Simulation summary

According to r2SCAN + SOC, MgSr₂RaSi₂O₈ (space group P3̄m1) has a valence spin splitting of 0.00 meV, a valence spin splitting coefficient α of 0.00 eV Å, a conduction spin splitting of 0.00 meV and a conduction spin splitting coefficient α of 0.00 eV Å. According to r2SCAN + SOC, C₅H₄O₂ (space group Pna2₁) has a valence spin splitting of 0.00 meV and a conduction spin splitting of 0.00 meV. According to r2SCAN + SOC, Cd₃AcP₃ (space group P6₃/mmc) has a valence spin splitting of 0.00 meV, a valence spin splitting coefficient α of 0.00 eV Å, a conduction spin splitting of 0.00 meV and a conduction spin splitting coefficient α of 0.00 eV Å. At the r2SCAN + SOC level, PdO₂ (space group Cmce) shows a valence spin splitting of 0.00 meV, a valence spin splitting coefficient α of 0.00 eV Å, a conduction spin splitting of 0.00 meV and a conduction spin splitting coefficient α of 0.00 eV Å. According to r2SCAN + SOC, In₂S₃ (space group R3̄c) has a valence spin splitting of 0.00 meV, a valence spin splitting coefficient α of 0.00 eV Å, a conduction spin splitting of 0.00 meV and a conduction spin splitting coefficient α of 0.00 eV Å. According to r2SCAN + SOC, TiInPSe₅ (space group C2/m) has a valence spin splitting of 0.00 meV, a valence spin splitting coefficient α of 0.00 eV Å, a conduction spin splitting of 0.00 meV and a conduction spin splitting coefficient α of 0.00 eV Å. At the r2SCAN + SOC level, SnRbSbTe₃ (space group P2₁/m) shows a valence spin splitting of 0.00 meV, a valence spin splitting coefficient α of 0.00 eV Å, a conduction spin splitting of 0.00 meV and a conduction spin splitting coefficient α of 0.00 eV Å. At the r2SCAN + SOC level, SiO2 (space group C2/m) shows a valence spin splitting of 0.00 meV, a valence spin splitting coefficient α of 0.00 eV Å, a conduction spin splitting of 0.00 meV and a conduction spin splitting coefficient α of 0.00 eV Å. At the r2SCAN + SOC level, Al₂NaRbBr₈ (space group R3̄) shows a valence spin splitting of 0.00 meV, a valence spin splitting coefficient α of 0.00 eV Å, a conduction spin splitting of 0.00 meV and a conduction spin splitting coefficient α of 0.00 eV Å. At the r2SCAN + SOC level, C₈H₂₀N₂O₄ (space group P1̄) shows a valence spin splitting of 0.00 meV, a valence spin splitting coefficient α of 0.00 eV Å, a conduction spin splitting of 0.00 meV and a conduction spin splitting coefficient α of 0.00 eV Å. According to r2SCAN + SOC, C₂H₆O₆Sr (space group P2₁2₁2₁) has a valence spin splitting of 2 meV and a conduction spin splitting of 0.00 meV. According to r2SCAN + SOC, SnCuLaSe₂S (space group Cmcm) has a valence spin splitting of 0.00 meV, a valence spin splitting coefficient α of 0.00 eV Å, a conduction spin splitting of 0.00 meV and a conduction spin splitting coefficient α of 0.00 eV Å. At the r2SCAN + SOC level, C2H3CuN4 (space group P21/c) shows a valence spin splitting of 0.00 meV, a valence spin splitting coefficient α of 0.00 eV Å, a conduction spin splitting of 0.00 meV and a conduction spin splitting coefficient α of 0.00 eV Å. According to r2SCAN + SOC, ZnSbF₅ (space group P2₁/c) has a valence spin splitting of 0.00 meV, a valence spin splitting coefficient α of 0.00 eV Å, a conduction spin splitting of 0.00 meV and a conduction spin splitting coefficient α of 0.00 eV Å. According to r2SCAN + SOC, LuLi₃Br₆ (space group C2/c) has a valence spin splitting of 0.00 meV, a valence spin splitting coefficient α of 0.00 eV Å, a conduction spin splitting of 0.00 meV and a conduction spin splitting coefficient α of 0.00 eV Å. At the r2SCAN + SOC level, C₃₀H₂₄O₄P₂ (space group P1̄) shows a valence spin splitting of 0.00 meV, a valence spin splitting coefficient α of 0.00 eV Å, a conduction spin splitting of 0.00 meV and a conduction spin splitting coefficient α of 0.00 eV Å. According to r2SCAN + SOC, C11H19N4O4P (space group P-1) has a valence spin splitting of 0.00 meV, a valence spin splitting coefficient α of 0.00 eV Å, a conduction spin splitting of 0.00 meV and a conduction spin splitting coefficient α of 0.00 eV Å. At the r2SCAN + SOC level, NbTaRb₂O₆ (space group Fm3̄m) shows a valence spin splitting of 0.00 meV, a valence spin splitting coefficient α of 0.00 eV Å, a conduction split off energy of 0.24 eV, a conduction spin splitting of 0.00 meV and a conduction spin splitting coefficient α of 0.00 eV Å. At the r2SCAN + SOC level, Ag4TiSe4 (space group I-42m) shows a valence spin splitting of 26 meV, a valence spin splitting coefficient α of 0.44 eV Å and a conduction spin splitting of 1 meV. At the r2SCAN + SOC level, LiSH (space group Pmc2₁) shows a valence spin splitting of 0.00 meV and a conduction spin splitting of 0.00 meV. At the r2SCAN + SOC level, SnMgAg₂S₄ (space group I4̄) shows a valence spin splitting of 2 meV, a valence spin splitting coefficient α of 0.07 eV Å and a conduction spin splitting of 0.00 meV. At the r2SCAN + SOC level, Cs₅Br₂Cl₃ (space group C2/m) shows a valence spin splitting of 0.00 meV, a valence spin splitting coefficient α of 0.00 eV Å, a conduction spin splitting of 0.00 meV and a conduction spin splitting coefficient α of 0.00 eV Å. At the r2SCAN + SOC level, HgPF₆Br (space group P1) shows a valence spin splitting of 8 meV, a valence spin splitting coefficient α of 0.11 eV Å, a conduction spin splitting of 0.00 meV and a conduction spin splitting coefficient α of 0.09 eV Å. At the r2SCAN + SOC level, Bi₂O₂Se (space group C2/c) shows a valence spin splitting of 0.00 meV, a valence spin splitting coefficient α of 0.00 eV Å, a conduction spin splitting of 0.00 meV and a conduction spin splitting coefficient α of 0.00 eV Å. At the r2SCAN + SOC level, C₄H₄O₄Br₂ (space group C2/c) shows a valence spin splitting of 0.00 meV, a valence spin splitting coefficient α of 0.00 eV Å, a conduction spin splitting of 0.00 meV and a conduction spin splitting coefficient α of 0.00 eV Å. According to r2SCAN + SOC, KPdPaS3 (space group Cmcm) has a valence spin splitting of 0.00 meV, a valence spin splitting coefficient α of 0.00 eV Å, a conduction spin splitting of 0.00 meV and a conduction spin splitting coefficient α of 0.00 eV Å. At the r2SCAN + SOC level, HfGa₂Ba₃O₈ (space group P3̄m1) shows a valence spin splitting of 0.00 meV, a valence spin splitting coefficient α of 0.00 eV Å, a conduction spin splitting of 0.00 meV and a conduction spin splitting coefficient α of 0.00 eV Å. At the r2SCAN + SOC level, Cs₅I₃Br₂ (space group C2/m) shows a valence spin splitting of 0.00 meV, a valence spin splitting coefficient α of 0.00 eV Å, a conduction spin splitting of 0.00 meV and a conduction spin splitting coefficient α of 0.00 eV Å. According to r2SCAN + SOC, AgYF₄ (space group I4₁/amd) has a valence spin splitting of 0.00 meV, a valence spin splitting coefficient α of 0.00 eV Å, a conduction spin splitting of 0.00 meV and a conduction spin splitting coefficient α of 0.00 eV Å. At the r2SCAN + SOC level, Y2Zr2S7 (space group Imm2) shows a valence spin splitting of 0.00 meV, a valence spin splitting coefficient α of 0.07 eV Å and a conduction spin splitting of 0.00 meV. According to r2SCAN + SOC, BiMgAtO6 (space group P312) has a valence spin splitting of 8 meV and a conduction spin splitting of 230 meV. According to r2SCAN + SOC, KInS₂O₈ (space group C2/m) has a valence spin splitting of 0.00 meV, a valence spin splitting coefficient α of 0.00 eV Å, a conduction spin splitting of 0.00 meV and a conduction spin splitting coefficient α of 0.00 eV Å.